Simulation summary

RbInSe (space group Cmcm) ([010] axis strained uniaxially by -1%) was studied in HSE06 (remark: doubtful: the run may have ended in a false, metastable or unconverged electronic or spin state), where its calculated direct band gap equals 0.451 eV, its strain energy equals 0.430 meV atom⁻¹ and its applied uniaxial stress (σ > 0 for tension) equals -0.058 GPa. Within HSE06, CuPN2 (space group I-42d) (-2.4% uniaxial strain along [001]) is found to have a calculated direct band gap of 3.654 eV. Within TPSS, BaCaAg2P2 (space group P-3m1) (remark: doubtful: the gap is so narrow that the bands may be crossed or inverted) is found to have a calculated direct band gap of 0.311 eV. Within HSE06+D3(BJ), AsOF (space group Pna21) (+1% uniaxial strain along [001]) is found to have a calculated direct band gap of 5.607 eV, a strain energy of 0.114 meV atom⁻¹ and an applied uniaxial stress (σ > 0 for tension) of 0.210 GPa. Within HSE06, Ca2LaTaO6 (space group C2/m) is found to have a calculated direct band gap of 4.830 eV. KLiPtF6 (space group P312) was studied in HSE06, where its calculated direct band gap equals 5.029 eV. Within HSE06, B2AsSb (space group R3m) (+0.8% equibiaxial strain in (0001)) is found to have a calculated direct band gap of 1.978 eV. CuPt-ordered Ga0.5Al0.5As (space group R3m) was studied in HSE12s, where its calculated direct band gap equals 1.844 eV.